Computed values

compound	case	functional	remark	IP_vert [eV]	AIE [eV]	vertical EA [eV]	adiabatic electron affinity (AEA) [eV]	E(neutral) − E(anion) at the anion's equilibrium geometry [eV]
gaseous HfClBr	name: bromochlorohafnium	ωB97M-V//ωB97X-D3(BJ)	not checked against measurements; spin-contaminated	8.24	7.62	1.22	1.30	1.43